Computed values

When a gain peak (mostly the rock of CH3 bonded to N) in the infrared difference spectrum (after less before, reacting groups only, field normal to the surface, 20 cm-1 line width) of the step O-H* + SiMe2(NMe2)2 → O-SiMe2(NMe2)* + HNMe2 on hydroxylated m-HfO2(-111) with 2.3 terminal and 2.3 bridging OH groups per nm² (computational cell 1.3 nm² in area) is calculated with r²SCAN+rVV10 (remark: not checked against measurements; the product may have lower forms), the ΔIIR gained per cell (equal-height single line) is 1.1 km/mol. We ran r²SCAN+rVV10 on a gain peak (mostly the Ge-H stretch of GeH bonded to Ge and two Si) in the infrared difference spectrum (after less before, reacting groups only, field normal to the surface, 20 cm-1 line width) of the step H* + H* → H2(g) (with one atom from each of two neighbouring top atoms that aren't dimerised (GeH-H and GeH-H); each site atom also has an outer H) on H-covered Si(001)-2×1 (2.4 nm² cell) (remark: not checked against measurements; this method's intensities are noisy on Si and Ge, and weak ones by twofold or more; the product may have lower forms) and found that its ΔIIR gained per cell (equal-height single line) is 41 km/mol. We ran r²SCAN+rVV10 on a gain peak (mostly the O-H stretch of OH bonded to two Al) in the infrared difference spectrum (after less before, reacting groups only, field normal to the surface, 20 cm-1 line width) of the step O-H* + SiH3(NSi2H6) → O-SiH3* + disilazane on hydroxyl-terminated α-Al2O3(0001) (15.3 μ-OH/nm²) (computational cell 1.4 nm² in area) (remark: not checked against measurements; the product may have lower forms) and found that its ΔIIR gained per cell (equal-height single line) is 52 km/mol. When a gain peak (mostly the rock of CH3 bonded to N) in the infrared difference spectrum (after less before, reacting groups only, field normal to the surface, 20 cm-1 line width) of the step N-H* + Hf(NMe2)4 → N-Hf(NMe2)3* + HNMe2 on AlN(10-10) with all Al on-top sites singly occupied by NH2 and all N on-top sites by H (computational cell 0.9 nm² in area) is calculated with r²SCAN+rVV10 (remark: not checked against measurements; noisy force constants; the product may have lower forms), the ΔIIR gained per cell (equal-height single line) is 8.7 km/mol. When a gain peak (mostly the antisymmetric C-H stretch of CH3 bonded to C; the lower in wavenumber of 2 such) in the infrared difference spectrum (after less before, reacting groups only, field normal to the surface, 20 cm-1 line width) of the step O-H* + Hf(NEtMe)4 → O-Hf(NEtMe)3* + HNEtMe on OH/H-terminated Ge(100)-(2×1) (one of each per dimer, all OH on the same side of the dimer row) (computational cell 1.3 nm² in area) is calculated with r²SCAN+rVV10 (remark: not checked against measurements; this method's intensities are noisy on Si and Ge, and weak ones by twofold or more; the product may have lower forms), the ΔIIR gained per cell (equal-height single line) is 13 km/mol. When a gain peak (mostly the O-H stretch of OH bonded to Hf and Zr) in the infrared difference spectrum (after less before, reacting groups only, field normal to the surface, 20 cm-1 line width) of the step O-H* + HfCl4 → O-HfCl3* + HCl on ZrO2(-111) (monoclinic, hydroxylated, 4.5 bridging OH/nm²) (computational cell 1.3 nm² in area) is calculated with r²SCAN+rVV10 (remark: not checked against measurements; the product may have lower forms), the ΔIIR gained per cell (equal-height single line) is 1.5 km/mol. When a gain peak (mostly the antisymmetric deformation of CH3 bonded to C) in the infrared difference spectrum (after less before, reacting groups only, field normal to the surface, 20 cm-1 line width) of the step N-H* + Hf(NEtMe)4 → N-Hf(NEtMe)3* + HNEtMe on (0001)-oriented β-Si3N4 with 6.0 NH2 and 6.0 NH surface species per nm² (computational cell 1.5 nm² in area) is calculated with r²SCAN+rVV10 (remark: not checked against measurements; the product may have lower forms), the ΔIIR gained per cell (equal-height single line) is 12 km/mol. When a gain peak (mostly the antisymmetric Si-O stretch of O bonded to two Si) in the infrared difference spectrum (after less before, reacting groups only, field normal to the surface, 20 cm-1 line width) of the step O-H* + Si(nPr)Cl3 → O-Si(nPr)Cl2* + HCl on OH-terminated amorphous SiO2 (4.1 OH nm⁻²) (computational cell 1.5 nm² in area) is calculated with r²SCAN+rVV10 (remark: not checked against measurements; one small patch, and a learned potential made the glass; the product may have lower forms), the ΔIIR gained per cell (equal-height single line) is 200 km/mol.